First-principles data

SrTa$_3$O$_6$ (Immm, orthorhombic) by DFT-r2SCAN => bulk modulus 192 GPa